First-principles data

When a 2D sheet of H3OBr (R3m) (2 layers) is calculated with TASK (remark: doubtful: the result may have an error that comes from the set-up or the analysis), the me* is 0.86 m_e.